DFT results

r²SCAN predicts that an O atom (bonded to 3 In and 1 Zn; 2.94 Å from the defect) at an O vacancy holding two H (charge 0; as two H on metals; the missing O was bonded to 3 In and 1 Zn; nearest metals Zn at 1.9 Å, In at 2.2 Å, In at 2.2 Å, In at 2.3 Å and Ga at 3.1 Å) in amorphous InGaZnO4 generated with a cooling rate of 3 K/ps (remark: not checked against measurements; a learned potential made the glass; with the core hole its sign may differ) has an initial-state O 1s binding-energy shift (relative to its element's mean in the defect-free film) of 0.38 eV and an initial-state O 1s binding-energy shift (relative to the same atom without the defect) of 0.10 eV.